Computed values

transition-state theory on r2SCAN+rVV10 gives bis(tert-butylimido)bis(dimethylamido)molybdenum adsorbed on a full inhibitor layer of bis(dimethylamino)dimethylsilane (bound by SiMe2(NMe2)2 + H* → SiC4H12N* + C2H7N; 2.1 per nm²), less one molecule per cell, on amorphous SiO2 film surface with an areal OH density of 4.1/nm² (1.45 nm² cell, gas at 10 Pa) (remark: not checked against measurements; one patch of a glass that a learned potential made; the reference layer relaxed to a lower form; the slab has a lower form; with estimated vibrations) a log10 of the equilibrium fractional coverage by the intact molecule, ignoring reactions (250 °C) of -8.2.